Simulation summary

Formula & Space group & Method & Remark & Result \\
\hline
Ruddlesden-Popper Ca4Mn3O10 & - & r²SCAN+U & - & maximum local magnetic moment 2.53 Bohr magnetons; Js 0.00 T; E(lowest non-FM order) − E(FM) -24 meV per magnetic atom \\
Ti2Tc & I4/mmm & DFT-r2SCAN & - & maximum local magnetic moment 0.48 Bohr magnetons; Js 0.30 T; absolute value of the spin polarization at EF 11 %; E(lowest non-FM order) − E(FM) 18.6 meV per magnetic atom \\
Ti2CO & R-3m & r²SCAN+rVV10 & - & maximum local magnetic moment 0.93 Bohr magnetons; Js 0.00 T; absolute value of the spin polarization at EF 0.0 %; E(lowest non-FM order) − E(FM) -74.4 meV per magnetic atom \\
Gd2Re2B2C & C2/m & DFT-r2SCAN & the magnetic order is undecided & maximum local magnetic moment 7.00 Bohr magnetons; Js 0.00 T; absolute value of the spin polarization at EF 0.0 %; E(lowest non-FM order) − E(FM) -1 meV per magnetic atom \\
NbFeRu2 & P4/mmm & DFT-r2SCAN & - & maximum local magnetic moment 3.44 Bohr magnetons; Js 0.00 T; absolute value of the spin polarization at EF 0.0 %; E(lowest non-FM order) − E(FM) -6 meV per magnetic atom \\
CaTi2S4 & P-1 & DFT-r2SCAN & - & maximum local magnetic moment 0.70 Bohr magnetons; Js 0.00 T; absolute value of the spin polarization at EF 0.0 %; E(lowest non-FM order) − E(FM) -11 meV per magnetic atom \\
NpTc3C & Pm-3m & DFT-r2SCAN & - & maximum local magnetic moment 2.55 Bohr magnetons; Js 0.19 T; absolute value of the spin polarization at EF 39 %; E(lowest non-FM order) − E(FM) 161.2 meV per magnetic atom \\
TlFe3Te3 & P2_1/m & DFT-r2SCAN & - & maximum local magnetic moment 2.57 Bohr magnetons; Js 0.36 T \\